First-principles data

Si(OH)₃-NH₂ + H₃O⁺ acid hydrolysis reaction in water (Si–N cleavage, silicon nitride cluster model), 1 further explicit water, etchant at 1 mol/L, associative path by ωB97M-V/C-PCM//B3LYP-D4 (remark: this method missed its lab check; the change with temperature is unreliable; with so few waters the separated reactants lie too high, so the etchant seems too reactive; ωB97M-V's Si-N barriers are far below those from measured etch rates) => base-10 logarithm of the per-bond Eyring rate in s⁻¹ at 80 °C and an etchant concentration of 1 mol L⁻¹ 6.3, base-10 logarithm of the per-bond Eyring rate in s⁻¹ at 160 °C and an etchant concentration of 1 mol L⁻¹ 7.6
amorphous TiO2 with 4.1 OH per nm², carrying the product of Mo(CO)6 → Mo(CO)5* + CO, reaction Mo(CO)5* + H2 → Mo(CO)4(H2)* + CO, 1.46 nm² cell, gas at 10 Pa by transition-state theory on HSE06-D3(BJ)//r2SCAN+rVV10 (remark: not checked against measurements; one patch of a glass that a learned potential made; the ligand could probably leave far faster unaided) => log10 of net reaction events per site per second at 150 °C, disregarding competing reactions -6.0, log10 of net reaction events per site per second at 250 °C, disregarding competing reactions -3.6, log10 of net reaction events per site per second at 350 °C, disregarding competing reactions -2.0, log10 of net reaction events per site per second at 450 °C, disregarding competing reactions -0.8
gas-phase reaction Al(iPr-amd)(C2H5)2 → Al(CH3CH(CH3)NC(CH2)NCH(CH3)CH3)(C2H5) + C2H6, iPr-amd: N,N'-diisopropylacetamidinate by rev-vdW-DF2//PBE0-D3(BJ) (remark: the same calculation in ωB97M-V missed its lab check on main-group barriers) => activation enthalpy of an individual reaction step at 298 K 226.2 kJ mol⁻¹
Si dangling bond with three C neighbors and an added H atom near the polar 4H-SiC/SiO₂ interface in model 3, distance from interface 1 0.7 Å, within 4H-SiC, (0001) Si-face in contact with SiO₂ by r²SCAN (remark: one site in one model; a lower structure may be missing; the same calculation in HSE06 missed its lab check) => binding energy of H relative to a free H atom (positive if bound), charge state 0 before and after binding 3.90 eV, binding energy of H relative to the gas-phase atom (Fermi energy at the valence-band maximum of 4H-SiC, positive if favourable) 2.83 eV, binding energy with respect to free atomic hydrogen for a mid-gap Fermi level in 4H-SiC (positive means favourable) 3.90 eV, energy gain on capture of a neutral H atom from vacuum (Fermi level at the 4H-SiC conduction-band minimum, positive if exothermic) 3.74 eV
dissociative electron capture by gaseous ReO₃Br to give ReO₃ + Br⁻ by r2SCAN-D4//ωB97X-D3(BJ) (remark: not checked against measurements) => thermochemical threshold at 0 K 0.48 eV
formation of [TiO(C₂H₃O₂)(OH)₂(H₂O)₂]⁻ from [Ti(C₂H₃O₂)(OH)₃(H₂O)] and H₂O in aqueous solution with release of H⁺, ligand, in any protonation state: acetate by DLPNO-CCSD(T)/CBS//B3LYP-D4 plus ωB97M-V/SMD solvation with no outer waters and a literature proton hydration energy (remark: the same calculation in ωB97M-V/SMD missed its lab check; the method's mean absolute error on like measurements is 4.4 log units) => acid dissociation constant (pKa) at 25 °C 5.0
the gas-phase dissociative ionization e⁻ + TaO2(OH) → TaO2 + OH⁺ + 2 e⁻ by ωB97M-V//ωB97X-D3(BJ) (remark: not checked against measurements) => thermochemical threshold at 0 K 18.00 eV
asymmetric 19° (5 2 7̄ 1̄6)/(1 5 6̄ 1̄7) grain boundary in hcp Ru by PBEsol + Landauer transport (remark: the same calculation in r2SCAN missed its lab check; may not be converged) => area-specific resistance 0.517 fΩ m², mean probability of electron backscattering into the (5 2 7̄ 1̄6) grain for incidence from that grain 47.4 %, mean probability of electron backscattering into the (1 5 6̄ 1̄7) grain for incidence from that grain 47.7 %, Landauer G/A 0.9191 ×10¹⁵ S/m²
TaI₂* + H* → TaI* + HI* on the N-terminated ε-TaN(101̄1) surface by optB88-vdW//rev-vdW-DF2 (remark: this method puts whole depositions too far uphill) => ΔE of reaction with adsorbates at infinite separation 2.32 eV
beta-silicon nitride, nitrogen on the silicon site, C1-symmetric defect with net charge -3 by HSE06 at r2SCAN's lattice (remark: further local modes may be missing) => minimum N-N bond distance at the defect site 1.475 Å
a-SiC:H with 42 at.% H (modeled as Si₄₀C₄₄H₆₀), reaction Si-C + HF → Si-F + H-C of one molecule with one Si-C bond, scission of one typical 1.95 Å bond, first shell of attacked Si: 1 H + 3 C, of departing C: 4 Si, Si–C–Si angles involving this bond 108°, 109° and 110° by r2SCAN+rVV10 (remark: not checked against measurements; the glass is a bond-switching model) => reactant complex energy with respect to the isolated molecule and the empty glass -0.14 eV
TiSi₂ (titanium disilicide) (Fddd), Ti randomly substituted for Si, concentration 4% on the silicon sublattice, 2.9 per 100 sites overall, frozen ions, orientationally averaged by LDA + Kubo-Greenwood on PBEsol geometries (remark: not checked against measurements) => residual resistivity ρ0 74.2 uOhm cm, residual resistivity per unit defect concentration 26 μΩ cm per % of sites